Ge on Al's site next to Mg on Al's site in wurtzite AlN in P63mc (charge 0, atom: Mg with 4 N at 2.01 to 2.05 Å, part of the defect) was studied in r2SCAN ΔSCF (remark: such values missed their lab check, which had only other elements; the frozen core may make Mg's shifts 10 to 20% too large), where its Mg 2p core-level binding energy shift relative to substitutional Mg on the Al site in charge state -1 equals 0.57 eV, its initial-state contribution to the Mg 2p core-level shift relative to substitutional Mg on the Al site in charge state -1 equals 0.56 eV and its core-hole screening contribution to the Mg 2p binding-energy shift with respect to substitutional Mg_Al with charge -1 equals 0.01 eV.

Hf at the Si position adjacent to Mg at the Si position in beta-Si3N4 in P63/m, no. 176 (charge 0, atom: Mg with 4 N at 1.92 to 2.13 Å, part of the defect) was studied in PBEsol ΔSCF on r2SCAN geometries (remark: such values missed their lab check, which had only other elements; the frozen core may make Mg's shifts 10 to 20% too large), where its Mg 2p core-level binding energy shift relative to substitutional Mg on the Si site in charge state -2 equals 1.58 eV.